First-principles data

When a silicon interstitial in 3C-SiC [F-43m, No. 216] (3C polytype, charge +3, spin 1/2, about C3v symmetry, nucleus: C with 4 Si at 1.87 to 1.89 Å, 6.45 Å from the atom with the most spin, mean of 6 alike) is calculated with HSE06 hybrid DFT (remark: the cell is far too small for this state), the principal ¹³C hyperfine coupling constant of smallest magnitude is 16.3 MHz, the ¹³C hyperfine tensor eigenvalue with the second-largest absolute value is 16.3 MHz, the ¹³C hyperfine tensor eigenvalue with the largest absolute value is 16.3 MHz and the core contribution to A_iso(¹³C) is 0.51 MHz.